| Formula | Symmetry | Case | Theory | Remark | Formation energy E_f [eV] |
|---|---|---|---|---|---|
| Hf2RuAl3 | R-3m | neutral Al-on-Ru antisite, 24-atom cell, from the pure elements | HSE06 | doubtful: it includes the strain energy of another functional's geometry | 0.83 |